bare TiN(100) surface versus an amorphous SiO2 surface with 4.1 OH per nm², initial uptake of bis(cyclopentadienyl)ruthenium after the inhibitor butanal (100 Pa; a full layer wherever it stays), gas-phase precursor at a pressure of 10 Pa by transition-state theory on rev-vdW-DF2//r2SCAN+rVV10 (no better than guessing on published processes) (remark: this method missed its lab check on sticking probabilities; first steps on ideal surfaces, not a film's selectivity; one patch of a glass that a learned potential made; the limits are for a further step that takes 1 s or no time; the slab has a lower form; this approach missed its lab check on selectivity; uptake on TiN(100) is rough) → lower bound on log10 of the TiN(100):SiO2 uptake-rate ratio at 150 °C -34.3, lower bound on log10 of the TiN(100):SiO2 uptake-rate ratio at 250 °C -30.9, lower bound on log10 of the TiN(100):SiO2 uptake-rate ratio at 350 °C -28.6, upper limit of log10 of the uptake rate on TiN(100) over that on SiO2 at 150 °C -22.0, upper limit of log10 of the uptake rate on TiN(100) over that on SiO2 at 250 °C -18.6, upper limit of log10 of the uptake rate on TiN(100) over that on SiO2 at 350 °C -16.3